At the HSE06 ΔSCF on r2SCAN geometries level, the F<sub>O</sub> defect in wurtzite BeO in P6<sub>3</sub>mc, no. 186 (charge +1, atom: Be with 3 O at 1.59 to 1.60 Å and 1 F at 1.80 Å, 1.8 Å from the defect) (remark: such values missed their lab check, which had only other elements) shows a core-level Be 1s binding-energy shift (relative to the perfect crystal) of 1.38 eV.